PBEsol gives Sc2ZnPb [P4/mmm] (+4.5% [100] uniaxial strain) a c-axis length of 6.699 Å, a ρ of 7.311 g/cm³, a ⟨dNN⟩ of 2.957 Å, a min. Zn–1NN distance of 2.917 Å, a maximum distance from Zn to its first-shell neighbors of 2.917 Å and a mean transverse strain ε_trans of -2.211 %. PET-OMat-S (machine-learned potential) predicts that CaMn3Te4 [P-3m1] (remark: not the ground state; without LO-TO splitting) has a maximum zone-center phonon frequency (no LO-TO splitting) of 206 cm-1.